First-principles data

Crystal, Case, Method, Remark, Anion vertical detachment energy [eV]
gaseous SiHFCl2, name: dichlorofluorosilane, B2GP-PLYP-D3(BJ)//ωB97X-D3(BJ), not checked against measurements, 2.59